Calculated properties

formula & theory & remark & log10(k$_{des}$/s⁻¹) at 200 °C & log10(k$_{des}$/s⁻¹) at 300 °C & log10(k$_{des}$/s⁻¹) at 400 °C \\
\hline
adsorbed BH$_{2}$OH on Mo(321) & detailed balance with unit sticking on optB88-vdW//rev-vdW-DF2 & the same calculation in rev-vdW-DF2 missed its lab check on binding energies & -3.4 & 0.2 & 2.7 \\